First-principles data

According to WC, Ga3AlAs2Bi2 (Cmm2) (on the lattice of Ga3AlAs2Sb2) has a D(E) averaged from about 0.2 eV below to about 0.2 eV above E_F of 0.027 states/eV per atom.

According to DFT-PBEsol, Au₂InCuSb₂ (R3m) has a D(E) averaged from about 0.2 eV below to about 0.2 eV above E_F of 0.431 states/eV per atom.

At the WC level, BaSrCu₂Ga₂ (P3̄m1) (in the BaSrPd₂Ga₂ lattice) shows a D(E) averaged from about 0.2 eV below to about 0.2 eV above E_F of 0.944 states/eV per atom.

At the HISS level, CuAl₇ (Cmmm) shows a D(E) averaged from about 0.2 eV below to about 0.2 eV above E_F of 0.273 states/eV per atom.

At the hybrid DFT (HSE06) level, V₂W (I4/mmm) (in the Nb₂W lattice) shows a D(E) averaged from about 0.2 eV below to about 0.2 eV above E_F of 1.167 states/eV per atom and a mean Fermi velocity ⟨v_F⟩ of 3.804 10⁵ m/s.

At the rVV10 level, MoVS₂Se₂ (P6̄m2) shows a D(E) averaged from about 0.2 eV below to about 0.2 eV above E_F of 0.418 states/eV per atom, an electron spin polarization in an energy window around E_F of -51.18 %, a shear modulus (VRH average) of 28.94 GPa, an E_VRH of 72.74 GPa, an elastic stiffness coefficient c11 of 164.9 GPa and an elastic stiffness coefficient c12 of 43.32 GPa.

At the HISS+SOC level, LuCuSn (P6₃mc) shows a D(E) averaged from about 0.2 eV below to about 0.2 eV above E_F of 0.102 states/eV per atom.

According to r2SCAN+rVV10, Ni3C (R-3c) (+1% uniaxial strain along [11-20]) has a D(E) averaged from about 0.2 eV below to about 0.2 eV above E_F of 0.620 states/eV per atom, a total energy per atom referenced to zero strain of 0.451 meV/atom and a uniaxial stress σ (positive in tension) of 1.630 GPa.

According to DFT-PBEsol, β1-Ni₃Si (applied [110]–[001] shear of +6.75%) has a D(E) averaged from about 0.2 eV below to about 0.2 eV above E_F of 0.546 states/eV per atom, a mean Fermi velocity ⟨v_F⟩ of 1.550 10⁵ m/s, a total energy per atom referenced to zero strain of 21.86 meV/atom and a shear stress of 10.02 GPa.

At the vdW-DF2 level, Ba₂Au (P3̄m1) (applied [112̄0]–[0001] shear of +3%) shows a D(E) averaged from about 0.2 eV below to about 0.2 eV above E_F of 0.894 states/eV per atom, a mean Fermi velocity ⟨v_F⟩ of 4.032 10⁵ m/s, a total energy per atom referenced to zero strain of 0.714 meV/atom and a shear stress of 0.140 GPa.

At the optB88-vdW level, Co₂AlSi (P4/mmm) shows a D(E) averaged from about 0.2 eV below to about 0.2 eV above E_F of 0.370 states/eV per atom, a mean Fermi velocity ⟨v_F⟩ of 4.616 10⁵ m/s, an electron spin polarization in an energy window around E_F of 32.16 % and a maximum site-projected spin moment of 0.599 Bohr magnetons.

At the AM05 level, cubic Laves phase TiCo₂ shows a D(E) averaged from about 0.2 eV below to about 0.2 eV above E_F of 1.368 states/eV per atom.

At the HISS level, RuB2 (Pmmn) (+1% biaxial strain in the (100) plane) shows a D(E) averaged from about 0.2 eV below to about 0.2 eV above E_F of 0.103 states/eV per atom, a total energy per atom referenced to zero strain of 3.912 meV/atom and a half-trace of the in-plane stress tensor (compression negative) of 7.161 GPa.

According to rSCAN, Sr₂CuGe (Amm2) has a D(E) averaged from about 0.2 eV below to about 0.2 eV above E_F of 0.562 states/eV per atom and a mean Fermi velocity ⟨v_F⟩ of 3.581 10⁵ m/s.

According to DFT-PBEsol, BaAs (C2/m) has a D(E) averaged from about 0.2 eV below to about 0.2 eV above E_F of 0.133 states/eV per atom, a shear modulus (VRH average) of 18.47 GPa, an E_VRH of 47.48 GPa, a Poisson's ratio from the Hill-averaged bulk and shear moduli of 0.285, a longitudinal sound speed in the polycrystalline material of 3.339 km/s and an aggregate shear-wave velocity V_S of 1.830 km/s.

According to DFT (LDA), Pb₂GeSn (P3m1) has a D(E) averaged from about 0.2 eV below to about 0.2 eV above E_F of 0.135 states/eV per atom.

According to DFT-PBEsol, SnGe₅C₂ (R3m) (+1.5% biaxial strain parallel to (0001)) has a D(E) averaged from about 0.2 eV below to about 0.2 eV above E_F of 0.099 states/eV per atom, a total energy per atom referenced to zero strain of 4.342 meV/atom and a half-trace of the in-plane stress tensor (compression negative) of 2.414 GPa.

According to AM05+SOC, ScZrRuFe (F4̄3m) has a D(E) averaged from about 0.2 eV below to about 0.2 eV above E_F of 0.876 states/eV per atom.

At the DFT-PBEsol level, Ti₅InAl₄ (P4/mmm) shows a D(E) averaged from about 0.2 eV below to about 0.2 eV above E_F of 0.869 states/eV per atom, a shear modulus (VRH average) of 68.30 GPa, an E_VRH of 171.8 GPa, an elastic stiffness coefficient c11 of 209.2 GPa, an elastic stiffness coefficient c12 of 60.09 GPa and an elastic stiffness coefficient c13 of 90.39 GPa.

According to hybrid DFT (HSE06), ScRh₂NiB (P4/mmm) has a D(E) averaged from about 0.2 eV below to about 0.2 eV above E_F of 0.038 states/eV per atom.

According to DFT-PBEsol, Cu₂Rh₃Al₅ (P4/mmm) has a D(E) averaged from about 0.2 eV below to about 0.2 eV above E_F of 0.277 states/eV per atom, a shear modulus (VRH average) of 89.35 GPa, an E_VRH of 229.2 GPa, an elastic stiffness coefficient c11 of 269.5 GPa, an elastic stiffness coefficient c12 of 131.6 GPa and an elastic stiffness coefficient c13 of 136.9 GPa.

At the TPSS level, InBSb₂ (P4̄m2) shows a D(E) averaged from about 0.2 eV below to about 0.2 eV above E_F of 0.123 states/eV per atom.

At the DFT (LDA) level, LaNi2P2 (I4/mmm) (at 5 GPa) shows a D(E) averaged from about 0.2 eV below to about 0.2 eV above E_F of 0.350 states/eV per atom.

According to WC, Au3InSb (P-6m2) has a D(E) averaged from about 0.2 eV below to about 0.2 eV above E_F of 0.500 states/eV per atom.